Calculated properties

compound & system & method & d_O-Al (new bond, product) [Å] \\
\hline
fluorinated α-Al2O3(0001), with 15.3 F per nm² & ligand transfer F* + Sn(acac)2 → acac* + SnF(acac), which hands acac to a top Al atom (originally bonded to 3 O and 3 F), 1.37 nm² cell & r2SCAN+rVV10 & 1.80 \\